Calculated properties

rVV10 run on Hf2STe3 (space group Pm), P atom occupying a Te lattice site (P_Te) (site 2 of 3), 1-in-12 replacement finished: substitution energy = 0.61 eV
BLYP run on D019 WIr3 (space group P63/mmc), Cd substituting for W, 1 in 6 (remark: doubtful: it includes the strain energy of another functional's geometry) finished: substitution energy = 1.54 eV
r2SCAN run on manganese iron boride (MnFe3B4) (space group Pmm2), Zn atom occupying a Fe lattice site (Zn_Fe) (site 3 of 3), 1-in-12 replacement (remark: doubtful) finished: substitution energy = 2.22 eV
PBEsol+D3(BJ) run on huntite CaMg3C4O12, P atom occupying an O lattice site (P_O) (site 2 of 3), 1-in-24 replacement (remark: doubtful: it includes the strain energy of another functional's geometry) finished: substitution energy = 7.23 eV
LDA run on hafnium zirconium phosphide (HfZr3P4) (space group Pm-3m), Sb atom occupying a P lattice site (Sb_P) (next to 2 Hf and 4 Zr), 1-in-16 replacement (remark: doubtful: it includes the strain energy of another functional's geometry) finished: substitution energy = 2.19 eV
r2SCAN+SOC run on Ba-Au-Zn compound Ba2AuZn3 (space group Fmmm), Cd atom occupying an Au lattice site (Cd_Au), 1-in-4 replacement finished: substitution energy = 0.99 eV
rVV10 run on 1T-niobium disulfide, vanadium atom occupying a Nb lattice site, 1-in-9 replacement finished: substitution energy = 0.44 eV
PET-OMat-S (machine-learned potential) run on LaPt2B2C (lanthanum platinum borocarbide) (space group I4/mmm), Ge atom occupying a C lattice site (Ge_C), 1-in-5 replacement finished: substitution energy = 2.44 eV